Calculated properties

Task: estimate the rVV10 result for C12H18Cd2Cl4N6Te2 (P-1).
Answer: min. optical phonon freq. at Γ (imag. as negative) 34.47 cm⁻¹

Task: estimate the DFT-PBEsol result for L12 LaSn3 (Pm-3m).
Answer: min. optical phonon freq. at Γ (imag. as negative) 60.12 cm⁻¹

Task: estimate the PET-OMat-S (machine-learned potential) result for YCuSi (P4/nmm).
Answer: min. optical phonon freq. at Γ (imag. as negative) 113.2 cm⁻¹

Task: estimate the PET-MAD-S 1.6 (machine-learned potential) result for Hf<sub>2</sub>Au<sub>4</sub>Cd<sub>3</sub> (P-3m1).
Answer: min. optical phonon freq. at Γ (imag. as negative) 41.38 cm⁻¹

Task: estimate the rVV10 result for C<sub>20</sub>H<sub>20</sub>AsF<sub>6</sub>O<sub>4</sub>S<sub>12</sub> (P-1).
Answer: min. optical phonon freq. at Γ (imag. as negative) 32.92 cm⁻¹

Task: estimate the rVV10 result for Mn<sub>2</sub>GeI<sub>6</sub> (C2/m).
Answer: min. optical phonon freq. at Γ (imag. as negative) 37.51 cm⁻¹

Task: estimate the HSE12s result for NbTaGe (I4/mmm).
Answer: min. optical phonon freq. at Γ (imag. as negative) 95.32 cm⁻¹

Task: estimate the PET-OMat-S (machine-learned potential) result for Cu<sub>5</sub>SnGe (P4/mmm).
Answer: min. optical phonon freq. at Γ (imag. as negative) 34.80 cm⁻¹

Q: What does PET-OMat-S (machine-learned potential) give for Sn<sub>6</sub>Al<sub>2</sub>PN (C2/m)?
A: The min. optical phonon freq. at Γ (imag. as negative) is -174.3 cm⁻¹.

Task: estimate the hybrid DFT (HSE06) result for ordered TaGa<sub>0.75</sub>Al<sub>0.25</sub> (Pmm2).
Answer: min. optical phonon freq. at Γ (imag. as negative) 33.01 cm⁻¹

Task: estimate the PET-MAD-S 1.6 (machine-learned potential) result for Zr<sub>3</sub>Au<sub>2</sub> (I4/mmm).
Answer: min. optical phonon freq. at Γ (imag. as negative) 77.79 cm⁻¹

Q: What does PET-OMat-S+D3(BJ) (machine-learned potential) give for Bi<sub>4</sub>Sb<sub>2</sub>Se<sub>9</sub> (Cm)?
A: The min. optical phonon freq. at Γ (imag. as negative) is 41.64 cm⁻¹.

Task: estimate the PET-MAD-S 1.6 (machine-learned potential) result for SrCu2PbSb2 (P-3m1).
Answer: min. optical phonon freq. at Γ (imag. as negative) 33.20 cm⁻¹

Q: What does MACE-MPA-0 (machine-learned potential) give for NiCo2 (Fd-3m)?
A: The min. optical phonon freq. at Γ (imag. as negative) is -56.72 cm⁻¹.

Task: estimate the EAM (force field) result for Ag7Cu (Fmmm).
Answer: min. optical phonon freq. at Γ (imag. as negative) 68.51 cm⁻¹

Q: What does PET-OMat-S (machine-learned potential) give for NaLiVF<sub>6</sub> (P312)?
A: The min. optical phonon freq. at Γ (imag. as negative) is 81.14 cm⁻¹.

Q: What does DFT (r2SCAN) give for Fe<sub>3</sub>In (Fm-3m)?
A: The min. optical phonon freq. at Γ (imag. as negative) is 176.0 cm⁻¹.

Q: What does MACE-MPA-0 (machine-learned potential) give for Hf<sub>2</sub>PdNi<sub>3</sub>Al<sub>2</sub> (P3m1)?
A: The min. optical phonon freq. at Γ (imag. as negative) is 82.08 cm⁻¹.

Q: What does SevenNet-l3i5 (machine-learned potential) give for Hf2Ni2Au (P4/mbm)?
A: The min. optical phonon freq. at Γ (imag. as negative) is 41.86 cm⁻¹.

Task: estimate the vdW-DF-cx result for LiGaTe<sub>2</sub> (I4/mcm).
Answer: min. optical phonon freq. at Γ (imag. as negative) -79.00 cm⁻¹

Q: What does DFT-PBEsol give for WMo<sub>2</sub>Ni (P4/mmm)?
A: The min. optical phonon freq. at Γ (imag. as negative) is 164.3 cm⁻¹.

Q: What does rVV10 give for Sn<sub>2</sub>CdS<sub>3</sub> (I4/mmm)?
A: The min. optical phonon freq. at Γ (imag. as negative) is -50.91 cm⁻¹.

Task: estimate the SevenNet-0 (machine-learned potential) result for Ti<sub>3</sub>Pd<sub>2</sub>NiGa<sub>2</sub>Al (Amm2) (remark: doubtful: it relaxed to a cell whose proportions differ from the given one's by over 8%).
Answer: min. optical phonon freq. at Γ (imag. as negative) 74.03 cm⁻¹

Q: What does MACE-MPA-0 (machine-learned potential) give for V<sub>2</sub>MnGa (Ama2)?
A: The min. optical phonon freq. at Γ (imag. as negative) is 74.33 cm⁻¹.